Calculated properties

Calculations on Ni2RuCuAl2 (space group P-4m2) (pressure: 10 GPa) with PBE yield a density of states N(E) averaged over approximately E_F ± 0.2 eV of 0.841 states/eV per atom.
With PBEsol, we obtain for Mn2FeCo (space group Immm) (+2.4% biaxial strain in the (001) plane) (remark: doubtful) a density of states N(E) averaged over approximately E_F ± 0.2 eV of 1.332 states/eV per atom, an average Fermi velocity of 2.309 10⁵ m/s, a max. atomic spin moment m_s of 2.124 μB and a strain energy of 15.14 meV/atom.
With revTPSS, we obtain for PtPdGe2 (space group Pmc2_1) a density of states N(E) averaged over approximately E_F ± 0.2 eV of 0.260 states/eV per atom.
With PBEsol, we obtain for TiMo3N4 (space group P2/m) (-0.8% biaxial strain parallel to (001)) a density of states N(E) averaged over approximately E_F ± 0.2 eV of 0.402 states/eV per atom, a strain energy of 3.023 meV/atom and an average in-plane normal stress (+ tensile, − compressive) of -5.944 GPa.
Calculations on WRu2Al (space group Fm-3m) with optB88-vdW yield a density of states N(E) averaged over approximately E_F ± 0.2 eV of 1.042 states/eV per atom and an average Fermi velocity of 2.422 10⁵ m/s.
With RPBE, we obtain for CaPd5 (space group P6/mmm) (+1.6% biaxial strain parallel to (0001)) a density of states N(E) averaged over approximately E_F ± 0.2 eV of 0.971 states/eV per atom, a strain energy of 4.722 meV/atom and an average in-plane normal stress (+ tensile, − compressive) of 2.499 GPa.
Calculations on bcc aluminum with LDA yield a density of states N(E) averaged over approximately E_F ± 0.2 eV of 0.411 states/eV per atom and an average Fermi velocity of 16.43 10⁵ m/s.
Calculations on fluorite-type Al2Cu (space group Fm-3m) (-0.5% biaxial strain in the (111) plane) with LDA yield a density of states N(E) averaged over approximately E_F ± 0.2 eV of 0.270 states/eV per atom, an average Fermi velocity of 11.52 10⁵ m/s, a strain energy of 0.465 meV/atom and an average in-plane normal stress (+ tensile, − compressive) of -1.105 GPa.
Calculations on AgGaSeTe (space group Cm) with rev-vdW-DF2 yield a density of states N(E) averaged over approximately E_F ± 0.2 eV of 0.441 states/eV per atom and an average Fermi velocity of 6.331 10⁵ m/s.
With PBEsol, we obtain for Cu3PSb (space group P-6m2) (remark: doubtful: the k-mesh, or the interpolation on it, may be too coarse) a density of states N(E) averaged over approximately E_F ± 0.2 eV of 0.590 states/eV per atom.
Calculations on CoNiCu (space group I4mm) with revPBE yield a density of states N(E) averaged over approximately E_F ± 0.2 eV of 0.847 states/eV per atom, an average Fermi velocity of 3.282 10⁵ m/s, a spin polarization near E_F of -64.24 % and a max. atomic spin moment m_s of 1.690 μB.
With PBE, we obtain for GdCuPb (space group P6_3/mmc) (remark: doubtful) a density of states N(E) averaged over approximately E_F ± 0.2 eV of 0.381 states/eV per atom and a spin polarization near E_F of -13.34 %.
Calculations on ThCr2Si2-type LaPd2As2 with revPBE yield a density of states N(E) averaged over approximately E_F ± 0.2 eV of 0.341 states/eV per atom.
With PBE, we obtain for Fe2CoAl (space group P4/mmm) a density of states N(E) averaged over approximately E_F ± 0.2 eV of 0.925 states/eV per atom, an average Fermi velocity of 2.482 10⁵ m/s, a spin polarization near E_F of -59.90 % and a max. atomic spin moment m_s of 2.095 μB.
With AM05+SOC, we obtain for CaC2-type LuC2 (space group I4/mmm) a density of states N(E) averaged over approximately E_F ± 0.2 eV of 0.227 states/eV per atom and an average Fermi velocity of 10.26 10⁵ m/s.
With r2SCAN, we obtain for NiAg (space group P-6m2) (remark: doubtful) a density of states N(E) averaged over approximately E_F ± 0.2 eV of 0.958 states/eV per atom, a spin polarization near E_F of -66.51 % and a max. atomic spin moment m_s of 0.568 μB.